First-principles data

With HISS, we obtain for Mg4IrAgSn2 (P-6m2) a DOS near E_F (about ±0.2 eV) of 0.181 states/eV per atom.

With B3LYP, we obtain for SO2 (P212121) (at 2 GPa) a calculated energy band gap of 4.17 eV.

With PBEsol, we obtain for Ba2AlSi (Amm2) a lowest Γ-point phonon frequency excluding acoustic modes (imaginary reported as negative) of 64.22 cm-1, a total EPC strength λ of 0.875 and a conduction-electron mean free path at 300 K of 1.861 nm.

With mBEEF, we obtain for PbMgSnSe3 (Imm2) a formation enthalpy of -0.68 eV per atom.

With HSE06, we obtain for Rb2KTeH (P4/mmm) a volume per atom of 34.2 Å3/atom.

Calculations on V2AlC MAX phase (P63/mmc) with PET-MAD-S 1.6 (machine-learned potential) yield a lowest Γ-point phonon frequency excluding acoustic modes (imaginary reported as negative) of 107.5 cm-1.

With PBEsol, we obtain for TiHg (Pmma) (remark: without LO-TO splitting) a highest Γ-point phonon frequency of 229 cm-1.

Calculations on In2Se (P-3m1) with r2SCAN yield a volume per atom of 27.5 Å3/atom.

Calculations on MgZr2Sn (I4/mmm) with HSE06 yield a volume per atom of 21.5 Å3/atom.

Calculations on Ta2NbAu (P4/mmm) with r2SCAN+SOC yield a formation enthalpy of -0.08 eV per atom.

Calculations on KInCl4 (I-4) with AK13 yield an average high-frequency dielectric constant of 2.218, a long-wavelength index of refraction (isotropic average) of 1.489 and a birefringence Δn (n_e − n_o) of -0.011.

With HSE06, we obtain for Ba3PtO4 (I4/mmm) a calculated E_g^dir of 3.024 eV.

Calculations on ordered Mg0.5Zn0.5O (P4/nmm) (P = 3 GPa) with PET-OMAD-S (machine-learned potential) yield a volume per atom of 9.4 Å3/atom.

Calculations on Fe5Ga (Cmmm) ((001) biaxial strain, ε = +1.6%) with PBEsol yield a magnetization M of 1.79 μ_B/atom.

Calculations on ordered Hg0.8Cd0.2S (I-4m2) with PET-OMAD-S (machine-learned potential) yield a G_H of 14.57 GPa, a VRH Young's modulus of 40.38 GPa, an elastic constant C11 of 84.25 GPa, an elastic constant C12 of 38.78 GPa, an elastic constant C13 of 54.13 GPa and an elastic constant C33 of 68.13 GPa.

Calculations on CuPbAsO4 (P-1) (+1.5% biaxial strain in the (001) plane) with PET-OMat-S (machine-learned potential) yield a total energy per atom referenced to zero strain of 1.869 meV atom⁻¹ and an average in-plane normal stress (+ tensile, − compressive) of 0.857 GPa.

Calculations on Eu2FeH6 (Fm-3m) ((001) biaxial strain, ε = -1%) with LC-ωPBE yield a highest spin magnetic moment among all atomic sites of 6.850 Bohr magnetons, a total energy per atom referenced to zero strain of 0.988 meV atom⁻¹ and an average in-plane normal stress (+ tensile, − compressive) of -1.300 GPa.

Calculations on ZnAsS3 (C2/m) (+1.5% biaxial strain in the (001) plane, other dimensions held) with rVV10 yield a calculated E_g^dir of 1.241 eV.

Calculations on ordered ZnSe0.625Te0.375 (P3m1) with LDA yield a calculated energy band gap of 0.27 eV.

Calculations on In2GaAlSe4 (C2) ((001) biaxial strain, ε = +4.5%) with GLLB-SC yield a calculated energy band gap of 2.17 eV.

Calculations on ordered Sr0.5Ca1.5P (R-3m) with HSE06+D3(BJ) yield a DOS near E_F (about ±0.4 eV) of 0.415 states/eV per atom, a G_H of 12.35 GPa, a VRH Young's modulus of 31.32 GPa, an elastic constant C11 of 60.52 GPa, an elastic constant C12 of 18.79 GPa and an elastic constant C13 of 8.01 GPa.

Calculations on ordered PdAl0.5Ga0.5 (P4/mmm) with PBEsol (remark: without LO-TO splitting) yield a highest Γ-point phonon frequency of 255 cm-1.

Calculations on CdAsO2Cl (P21/m) (with the lattice vectors of CdSbO2Cl) with PBE0 yield a calculated energy band gap of 4.12 eV.

With PBEsol, we obtain for IrBiP (P21/c) a volume per atom of 19.6 Å3/atom.